a-GaZnO (Ga:Zn = 1:2), O atom (bonded to 4 Zn; 2.70 Å from the defect) at an O vacancy holding one H (charge +1; as H on metal; the missing O was bonded to 1 Ga and 3 Zn; nearest metals Zn at 1.7 Å, Zn at 2.3 Å, Zn at 2.5 Å, Zn at 2.6 Å and Ga at 3.3 Å) | LAK on r2SCAN geometries (remark: such values missed their lab check; a learned potential made the glass; includes a lasting rearrangement of the glass) | ¹⁷O NMR quadrupolar coupling parameter C_Q 3.45 MHz
MoSi2 (space group No. 139), Mo randomly substituted for Si, 5.8 per 100 lattice sites, or 9% of the Si sites, begun with parallel moments | PBEsol (remark: run without spin, though such a defect may be magnetic; relaxed without spin) | estimated relative weight of Mo states in the Fermi-level PDOS 88 % | estimated relative weight of Si states in the Fermi-level PDOS 12 %
bare W(110), ordered monolayer of the sulfonic acid C18H38O3S (R-SO3H → RSO3* + ½ H2, R = octadecyl) | optB88-vdW on rev-vdW-DF2 geometries (remark: not checked against measurements; a small difference, which magnifies errors) | reaction energy per additional molecule as coverage goes from 3.54 to 4.04 nm⁻² (negative if favourable) -4.6 eV | reaction energy per additional molecule as coverage goes from 4.04 to 4.72 nm⁻² (negative if favourable) -5.6 eV
MoP(PF3)2/β-Mo2N(001) (mixed Mo/N termination) | rev-vdW-DF2 | net atoms-in-molecules (AIM) charge of the adsorbate -1.02 e | work function change upon adsorption at one adsorbate per 1.62 nm² 0.72 eV | highest unscaled harmonic adsorbate frequency ω_max 827 cm^-1
elementary step HCOOH* → HCO* + OH* on Mo(321) at an I precoverage of 5.4 nm⁻², 1.11 nm² cell | rev-vdW-DF2 (remark: the layer rearranges into a higher form than its reference, and a lower one may exist) | transition-state C–O bond length for the bond being broken 1.75 Å | magnitude of the imaginary frequency at the transition state in the rigid-slab approximation 385 cm^-1 | q_Bader(ads) at the TS -1.16 e | ΔZPE‡ (forward) -0.04 eV
interstitial H near the interface of Hf0.5Zr0.5O2/SiO2 on Si(001), 2.3 Å into the amorphous Hf0.5Zr0.5O2 from interface 2, the first interface of SiO2 with Hf0.5Zr0.5O2, bonded to 1 O at charge +1, bonded to 2 Hf at charge -1 | HSE06 (remark: one site in one model; one charge is only metastable; the glass itself may hold the carrier; includes a wider rearrangement of the stack; the H stays a proton, with its electrons on the stack's own atoms; not converged with the cell's size; this method missed its lab check; includes rebonding) | ΔQ (+1/0) 16.5 amu^½ Å
a-InGaO (In:Ga = 2:1), O atom (bonded to 2 In and 1 Ga; 2.54 Å from the defect) at an O vacancy holding two H (charge 0; as two H on metals; the missing O was bonded to 2 In and 2 Ga; nearest metals Ga at 2.0 Å, Ga at 2.0 Å, In at 2.6 Å, In at 2.6 Å and Ga at 3.5 Å) | LAK on r2SCAN geometries (remark: such values missed their lab check; a learned potential made the glass) | ¹⁷O NMR quadrupolar coupling parameter C_Q 4.47 MHz
the reaction Al(C2H5)Cl2* → AlCl2* + C2H5* on Al/Ru-terminated RuAl(110) | RPBE//rev-vdW-DF2 | ETS − EIS, with the adsorbed reactant as initial state 0.38 eV | transition-state energy relative to the gas-phase reactant -0.68 eV
bare AlN(10-10), surface Al atom (bonded to 3 N, and to O of the adsorbate; level with the adsorbate-free surface's top heavy atom; Al-N 1.87 to 1.90 Å, Al-adsorbate O 1.88 Å; one of 3 alike) beside intact adsorbed Mo(CO)6, coverage 1.08 per nm² | HSE06 ΔSCF on r2SCAN+rVV10 geometries (remark: its lab check passed, but had no case like this; a bond of the surface opens) | Al 2p3/2 chemical shift referenced to the substrate's own Al 2p3/2 line 1.38 eV
Bi3SbTe6 (space group R-3m), interstitial C, an ordered alloy, with the pure elements as reservoirs | rev-vdW-DF2 with HSE06 band edges (remark: a lower state may be missing; not checked against measurements) | formation energy for EF in the middle of the band gap 3.99 eV | lowest-formation-energy charge state at midgap -2 e
ZrCl4 on unpassivated GaP(110), coverage 0.80 per nm², intact | r2SCAN+rVV10 | length of the shortest adsorbate-to-surface Zr-Ga bond 3.15 Å | length of the shortest adsorbate-to-surface Zr-P bond 2.90 Å | length of the shortest adsorbate-to-surface Cl-Ga bond 2.42 Å | largest-magnitude change in Zr-Cl bond length on adsorption (signed) 0.237 Å
single Ru adatom on monolayer h-BN under 1.5% of biaxial tension | r2SCAN+rVV10 | shortest distance to an B atom at the most stable adsorption site 2.29 Å | elevation above the unadsorbed surface's outermost atom at the energetically lowest site 1.76 Å | Bader charge in the most favourable adsorption site 0.24 e | adatom local spin magnetic moment, magnitude, by Hirshfeld analysis at the energetically most favorable site 1.85 μ_B
pristine Co(0001) slab, band of the bend of NH bonded to C and two Co (mixed with the bend of CH bonded to two C; the highest in wavenumber of 3 such; one mode per cell) at the reacting site after the step aniline → NHPh* + H* (aniline dissociates at a bond to H), 0.8 nm² cell | rev-vdW-DF2 (remark: such values missed their lab check in r2SCAN+rVV10; the product may have lower forms) | harmonic normal-mode frequency 1125 cm^-1
the third transition state in the aqueous cleavage of the Si-O bond of Si(OH)3-OSi(OH)2F (a cluster model of SiO2) by water, 3 further explicit waters, in pure water, associative path; at this point: Si-O breaks and H transfer | ωB97M-V/SMD//B3LYP-D4 | WBI(Si–O_leaving) 0.37 | intrinsic atomic orbital (IAO) charge on the Si center 1.88 e | IAO partial charge of the leaving oxygen atom -0.94 e
bare α-Al2O3(1-102), surface O atom (bonded to 3 Al, and to Hf of the adsorbate; 0.2 Å above the adsorbate-free surface's top heavy atom; one of 2 alike) beside intact adsorbed HfCl4, coverage 0.82 per nm² | HSE06 ΔSCF on r2SCAN+rVV10 geometries (remark: its lab check passed, but had no case like this) | O 1s binding energy (referenced to the vacuum level of the adsorbate-free surface, calibrated to one measured line) 535.64 eV | O 1s chemical shift referenced to the substrate's own O 1s line -0.26 eV
bare GaSb(110) slab, etch step *SbH + HF(g) → F (on 1 Ga) + *SbH-H (HF splitting its H-F bond; once the site has reacted with 1 HF), 1.58 nm² cell | transition-state theory on r2SCAN+rVV10 (remark: not checked against measurements) | common logarithm of the rate in s⁻¹ per empty site for crossing the barrier from the gas at 1 Torr and 250 °C 0.6 | common logarithm of the rate in s⁻¹ per empty site for crossing the barrier from the gas at 1 Torr and 600 °C 1.6 | decadic logarithm of the barrier-crossing rate constant in s⁻¹ from the adsorbed state at 25 °C -2.2 | decadic logarithm of the barrier-crossing rate constant in s⁻¹ from the adsorbed state at 250 °C 4.4 | decadic logarithm of the barrier-crossing rate constant in s⁻¹ from the adsorbed state at 600 °C 8.0
a Si dangling bond (backed by two Si and one O) with added CH3 near the interface of HfO2/SiO2 on Si(001), 0.5 Å into the Si from interface 4, the lower (001) face of Si against SiO2 | r2SCAN (remark: one site in one model; its depth differs with its charge; this method missed its lab check) | C–H bond length in charge state 0 1.094 Å | carbon–hydrogen harmonic stretching wavenumber, charge state 0 3060 cm^-1 | C-H stretch wavenumber with anharmonic correction, charge 0 2943 cm^-1 | harmonic ν(C-D) at q = 0 2246 cm^-1 | anharmonically corrected C-D stretch wavenumber for charge state 0 2183 cm^-1
AlAs (space group No. 216), under a constant hydrostatic pressure of 8 GPa, in shear on (111) along [11-2], other stresses relaxed, stress and strain counted from the hydrostatic state | r2SCAN | shear force per unit deformed area at 1.4% shear strain 0.47 GPa | shear force per unit deformed area at 3.5% shear strain 1.14 GPa | shear force per unit deformed area at 7% shear strain 2.09 GPa | shear force per unit deformed area at 10.5% shear strain 2.87 GPa | shear force per unit deformed area at 14% shear strain 3.49 GPa | shear force per unit deformed area at 17.5% shear strain 3.96 GPa
a-GaZnO (Ga:Zn = 1:5), O atom (bonded to 2 Ga and 2 Zn; 3.87 Å from the defect) at interstitial H (charge -1; as H on metal; nearest metals Zn at 1.6 Å, Zn at 1.8 Å, Zn at 3.1 Å, Zn at 3.2 Å and Ga at 3.3 Å) | LAK on r2SCAN geometries (remark: such values missed their lab check; a learned potential made the glass; usually not the lowest form at this charge; the sign means little, as η is near 1) | ¹⁷O NMR quadrupolar coupling parameter C_Q -3.65 MHz
bare tetragonal SrTiO3(001), SrO-ended, ordered monolayer of the carboxylic acid C7H6O2 (R-COOH → RCOO* + H*, R = phenyl, H* on a surface anion), 4.95 molecules per nm², 3 per cell | rev-vdW-DF2 (remark: this kind of calculation missed its lab check; such changes were mostly too negative) | change in work function after coating, taken as the vacuum-level step with band bending neglected 1.62 eV
amorphous In-Zn oxide (In:Zn = 1:5), O atom (bonded to 4 Zn at 1.94 to 2.03 Å) (the higher in coupling of 2 such), defect-free, quenched sample 5 | r2SCAN (remark: such values missed their lab check; a learned potential made the glass) | ¹⁷O NMR quadrupolar coupling parameter C_Q -0.97 MHz | EFG tensor asymmetry 0.55
V (space group No. 229), cleavage along the (100) plane | r2SCAN (remark: this method missed its lab check; r2SCAN probably overstates the clean faces' magnetism; leaves out plastic flow and lattice trapping) | lowest mode-I Griffith critical stress intensity KG among all crack-front directions 0.69 MPa m^0.5 | maximum Griffith mode-I fracture toughness over crack-front directions 0.71 MPa m^0.5
zinc blende SiC, Ga-on-C substitution (GaC), charge +1, 2 unpaired electrons, no free-carrier scattering, 1e20 defects/cm³ | r2SCAN + T-matrix and Boltzmann transport (remark: this method missed its lab check on dopants that give free carriers; the defect's scattering is probably a little low; leaves out scattering by the defect's spin or reorientation; rough, as its electronic state depends on the k-points) | mean defect-induced phonon scattering rate at 2 THz 1.8 ns⁻¹ | mean defect-induced phonon scattering rate at 3 THz 22 ns⁻¹ | mean defect-induced phonon scattering rate at 4 THz 530 ns⁻¹ | mean defect-induced phonon scattering rate at 6 THz 320 ns⁻¹ | mean defect-induced phonon scattering rate at 8 THz 190 ns⁻¹ | mean defect-induced phonon scattering rate at 12 THz 150 ns⁻¹
interstitial Re in amorphous TaN, relaxed from the largest voids, mean over sites | PBEsol on r2SCAN geometries (remark: the same calculation in r2SCAN missed its lab check; a learned potential made the glass; the glass settled further at some sites; an estimate, as the glass settled further at some sites; single hops understate the barrier to diffusion) | E_sol at the saddle point of the easiest hop, referenced to bulk Re 3.10 eV